DFT results

Formula; Symmetry; Case; Theory; Remark; Formation energy with the Fermi level at midgap [eV]
ZnBeTe2; Pmn21; interstitial H, growth conditions giving the lowest defect formation energy; r2SCAN+rVV10 with HSE06 band edges; -; 1.80
orthorhombic AgGaS2; -; Ag antisite on the Ga site, growth conditions giving the lowest defect formation energy; r2SCAN with HSE06 band edges; -; 0.97
Sc3Ga5O12; Ia-3d; Si on Ga's site, site 24d at 0.38 0 0.25, in the growth that favours it most; r2SCAN with HSE06 band edges; further charges may be stable; -1.33
HgCdTeSe; R3m; Cd-site In, growth conditions giving the lowest defect formation energy; r2SCAN+rVV10 with HSE06 band edges; -; -0.07